Calculated properties

ZnCuRhSr (space group R3m) / r2SCAN meta-GGA / mean Bader basin volume (Sr) 21.1 Å³ / mean Bader basin volume (Rh) 25.8 Å³ / mean Bader basin volume (Cu) 18.7 Å³ / mean Bader basin volume (Zn) 18.3 Å³
Zr5Ti5Ge6 (space group Amm2) / r2SCAN meta-GGA / elastic constant (C11) 280 GPa / elastic constant (C12) 45.1 GPa / elastic constant (C13) 44.4 GPa / elastic constant (C22) 271 GPa / elastic constant (C23) 106 GPa / elastic constant (C33) 277 GPa
ZnCo6Hf5 (space group Immm) / r2SCAN meta-GGA / net magnetic moment 0.35 μB/atom
Lu2GeO5 (space group Pnma) / r2SCAN + spin-orbit coupling / r2SCAN gap with the coupling 3.98 eV
Ba7Sb4O (space group C2/m) / r2SCAN+rVV10 shifted to the HSE06 gap / refractive index at long wavelengths 2.71 / electronic permittivity 7.33 / refractive index at 589 nm 3.24 / birefringence at long wavelengths 0.035 / birefringence at 589 nm 0.239 / onset of direct absorption at 1 per μm 1.72 eV
MnI2·2H2O (space group C2/m) / r2SCAN+U+rVV10 / field gradient Vzz (Mn) -5.23 ×10²¹ V/m² / field gradient's asymmetry (Mn) 0.04 / quadrupole coupling size (Mn) 41.7 MHz / highest NQR line (Mn) 12.5 MHz / field gradient Vzz (O) -16.3 ×10²¹ V/m² / field gradient's asymmetry (O) 0.59
Ca4SbAsI2 (space group P2/m) / r2SCAN+rVV10 / electron density of states mass 0.76 m_e / effective density of conduction states at 300 K 1.6e+19 per cm³ / distance to the next conduction band 0.04 eV / hole mass 0.83 m_e / hole density of states mass 1.3 m_e / effective density of valence states at 300 K 3.9e+19 per cm³
Na6ZnO4 (space group P63mc) / r2SCAN meta-GGA / electrons per atom (filled shells, Zn 3d) 10 / band centre from the valence band top (filled shells, Zn 3d) -4.57 eV / electrons per atom (filled shells, O 2p) 5.4 / band centre from the valence band top (filled shells, O 2p) -1.16 eV